When diffusion of the pair of substitutional S and a vacancy on Rh sites along the Σ5 (310)[001] symmetric tilt grain boundary in CsCl-type RhAl is calculated with DFT (PBEsol) (remark: not checked against measurements), the energy of the defect at the boundary minus that of the same defect in bulk RhAl is -2.38 eV.